DFT results

GGA-PBEsol gives tetragonal Al<sub>3</sub>PtBa [I4mm, #107] (in the unit cell of BaPtSi<sub>3</sub>) a DOS within ~0.2 eV of E<sub>F</sub> of 0.620 states/eV per atom.
r²SCAN+SOC predicts that orthorhombic Zn<sub>4</sub>AgIr<sub>2</sub> [Cmmm, #65] has a DOS within ~0.2 eV of E<sub>F</sub> of 0.277 states/eV per atom.
LDA predicts that tetragonal InPtRhSc [I-4m2, #119] has a DOS within ~0.2 eV of E<sub>F</sub> of 0.278 states/eV per atom and an average v<sub>F</sub> of 7.193 10⁵ m/s.
HSE gives cubic GaNiPdTi [F-43m, #216] a DOS within ~0.2 eV of E<sub>F</sub> of 0.612 states/eV per atom and an average v<sub>F</sub> of 3.712 10⁵ m/s.
LAK predicts that rock-salt HfN has a DOS within ~0.2 eV of E<sub>F</sub> of 0.300 states/eV per atom and an average v<sub>F</sub> of 10.99 10⁵ m/s.
TM gives orthorhombic W<sub>3</sub>Ta<sub>2</sub>Hf [Amm2, #38] a DOS within ~0.2 eV of E<sub>F</sub> of 0.874 states/eV per atom.
r²SCAN gives hexagonal InZnHf [P6<sub>3</sub>/mmc, #194] a DOS within ~0.2 eV of E<sub>F</sub> of 0.346 states/eV per atom, an orientationally averaged unscreened plasma frequency of 3.915 eV, a bare in-plane plasma frequency ω<sub>p</sub>,ab of 2.711 eV, a Drude ħω_p (c-axis component) of 5.594 eV, a direction-averaged ρλ of 20.84 10⁻¹⁶ Ω m² and a resistivity–mean free path product in the basal plane of 39.08 10⁻¹⁶ Ω m².
r²SCAN gives Pb2SiGe2 [Cm] (on the lattice of Sn2SiGe2) a DOS within ~0.2 eV of E<sub>F</sub> of 0.117 states/eV per atom.
HSE gives δ-WN [P-6m2] (+1% biaxial strain in the (10-10) plane) a DOS within ~0.2 eV of E<sub>F</sub> of 0.437 states/eV per atom, an average v<sub>F</sub> of 8.333 10⁵ m/s, a strain energy E<sub>s</sub> of 5.417 meV/atom and an average in-plane normal stress (+ tensile, − compressive) of 8.496 GPa.
LDA gives Nb2Cu [I4/mcm] a DOS within ~0.2 eV of E<sub>F</sub> of 0.910 states/eV per atom.
r²SCAN+SOC predicts that monoclinic MoSSe [P2<sub>1</sub>/m, #11] has a DOS within ~0.2 eV of E<sub>F</sub> of 0.188 states/eV per atom.
LDA gives tetragonal Ga<sub>2</sub>ZrMg [P4/mmm, #123] a DOS within ~0.2 eV of E<sub>F</sub> of 0.287 states/eV per atom, an average v<sub>F</sub> of 7.497 10⁵ m/s, an arithmetic mean of the Voigt and Reuss shear moduli of 68.06 GPa, a polycrystalline Young's modulus (Hill) of 166.7 GPa, a C<sub>11</sub> of 179.3 GPa and a C<sub>12</sub> of 45.82 GPa.
LDA predicts that trigonal TlSiTe<sub>3</sub> [P-31m, #162] has a DOS within ~0.2 eV of E<sub>F</sub> of 0.411 states/eV per atom.
HSE predicts that TiCu3 [Pmmn] (-3% uniaxial strain along [010]) has a DOS within ~0.2 eV of E<sub>F</sub> of 0.505 states/eV per atom, a strain energy E<sub>s</sub> of 4.716 meV/atom and a tension-positive uniaxial stress of -4.296 GPa.
HSE gives VAs4 [C2/c] a DOS within ~0.2 eV of E<sub>F</sub> of 0.348 states/eV per atom.
LDA gives SiTe2 [Ibam] (at 6 GPa) a DOS within ~0.2 eV of E<sub>F</sub> of 0.224 states/eV per atom.
optB88-vdW gives orthorhombic GaY<sub>3</sub>Se<sub>2</sub> [Immm, #71] (under biaxial strain of +1% in the (001) plane) a DOS within ~0.2 eV of E<sub>F</sub> of 0.254 states/eV per atom.
LDA gives tetragonal AuPtNb<sub>2</sub> [P4/mmm, #123] (remark: doubtful) a DOS within ~0.2 eV of E<sub>F</sub> of 0.691 states/eV per atom and an average v<sub>F</sub> of 4.557 10⁵ m/s.
HSE predicts that tetragonal AgNi<sub>2</sub>Ge [P4/mmm, #123] (remark: doubtful: it relaxed to a cell whose proportions differ from the given one's by over 8%) has a DOS within ~0.2 eV of E<sub>F</sub> of 0.353 states/eV per atom and an average v<sub>F</sub> of 5.596 10⁵ m/s.
mBEEF gives trigonal Al<sub>3</sub>Cu<sub>2</sub>Ag [P-3m1, #164] a DOS within ~0.2 eV of E<sub>F</sub> of 0.324 states/eV per atom.
HSE gives ZrRu2Zn [P4/mmm] a DOS within ~0.2 eV of E<sub>F</sub> of 0.588 states/eV per atom, an average v<sub>F</sub> of 5.024 10⁵ m/s, an arithmetic mean of the Voigt and Reuss shear moduli of 86.38 GPa, a polycrystalline Young's modulus (Hill) of 225.9 GPa, a C<sub>11</sub> of 293.7 GPa and a C<sub>12</sub> of 148.3 GPa.
AM05 predicts that tetragonal In<sub>2</sub>ZnLa [P4/mmm, #123] has a DOS within ~0.2 eV of E<sub>F</sub> of 0.427 states/eV per atom and an average v<sub>F</sub> of 6.546 10⁵ m/s.
HSE gives rhombohedral NiTiSi<sub>4</sub> [R-3m, #166] (+1.5% uniaxial deformation along [11-20]) a DOS within ~0.2 eV of E<sub>F</sub> of 0.265 states/eV per atom, a strain energy E<sub>s</sub> of 1.510 meV/atom and a tension-positive uniaxial stress of 2.297 GPa.
LDA gives orthorhombic Rh<sub>3</sub>Ru [Pmmm, #47] a DOS within ~0.2 eV of E<sub>F</sub> of 1.129 states/eV per atom and an average v<sub>F</sub> of 4.564 10⁵ m/s.
r²SCAN predicts that cubic PbCo<sub>2</sub>Sc [Fm-3m, #225] has a DOS within ~0.2 eV of E<sub>F</sub> of 0.757 states/eV per atom, an average v<sub>F</sub> of 3.070 10⁵ m/s, a spin polarisation of the electronic states near the Fermi level of -36.99 % and a maximum local spin moment of 1.118 μB.
HSEsol predicts that cubic Cu [Fm-3m, #225] ([001]–[110] shear strain: +3.6%) has a DOS within ~0.2 eV of E<sub>F</sub> of 0.224 states/eV per atom, an average v<sub>F</sub> of 14.51 10⁵ m/s, a strain energy E<sub>s</sub> of 2.384 meV/atom and a shear stress τ of 2.163 GPa.
optB86b-vdW predicts that beta1-Ni<sub>3</sub>Si ([110]–[001] shear strain: +6.75%) has a DOS within ~0.2 eV of E<sub>F</sub> of 0.562 states/eV per atom, an average v<sub>F</sub> of 1.522 10⁵ m/s, a strain energy E<sub>s</sub> of 20.45 meV/atom and a shear stress τ of 9.141 GPa.
TM predicts that cubic AlRu<sub>2</sub>Si [Fm-3m, #225] has a DOS within ~0.2 eV of E<sub>F</sub> of 0.420 states/eV per atom and an average v<sub>F</sub> of 6.238 10⁵ m/s.
LDA (VWN) gives SrZn3Ag2 [P6/mmm] a DOS within ~0.2 eV of E<sub>F</sub> of 0.482 states/eV per atom.
LDA gives YZn3Cu2 [Cmmm] a DOS within ~0.2 eV of E<sub>F</sub> of 0.487 states/eV per atom.
vdW-DF2 gives Pt2AgZn [P4/mmm] (at 6 GPa) a DOS within ~0.2 eV of E<sub>F</sub> of 0.347 states/eV per atom.
r²SCAN predicts that tetragonal CuNiIr [I4mm, #107] (pressurized to 10 GPa) has a DOS within ~0.2 eV of E<sub>F</sub> of 1.181 states/eV per atom and an average v<sub>F</sub> of 2.868 10⁵ m/s.